DFT results

gas-phase dissociation GeMe2Et → GeMe2 + C2H5 / CCSD(T)//ωB97X-D3(BJ) (remark: not checked against measurements; a structure keeps a stray imaginary mode) / bond dissociation energy at 0 K 1.92 eV
gas-phase dissociation TiPhCl3 → TiCl3 + Ph / PBE0-D3(BJ)//ωB97X-D3(BJ) (remark: not checked against measurements) / bond dissociation energy at 0 K 2.57 eV
reaction Ta(SH)5(g) → Ta(SH)4(g) + SH(g) / B2GP-PLYP-D3(BJ)//ωB97X-D3(BJ) (remark: not checked against measurements) / bond dissociation energy at 0 K 2.69 eV
cleavage of the VH–O bond in gas-phase V(O)H / PBE0-D3(BJ)//ωB97X-D3(BJ) (remark: not checked against measurements) / bond dissociation energy at 0 K 6.06 eV
the gas-phase dissociation SbOBr → SbBr + O / B2GP-PLYP-D3(BJ)//ωB97X-D3(BJ) (remark: not checked against measurements) / bond dissociation energy at 0 K 4.47 eV
reaction Ga(NCO)2(g) → Ga(NCO)(g) + NCO(g) / B2GP-PLYP-D3(BJ)//ωB97X-D3(BJ) (remark: not checked against measurements) / bond dissociation energy at 0 K 2.18 eV
(AlI3)2(g) → 2 AlI3(g) / ωB97M-V//ωB97X-D3(BJ) (remark: not checked against measurements) / bond dissociation energy at 0 K 1.12 eV
gas-phase dissociation Te2 → Te + Te, parent molecule: ditellurium / PBE0-D3(BJ)//ωB97X-D3(BJ) (remark: not checked against measurements) / bond dissociation energy at 0 K 2.57 eV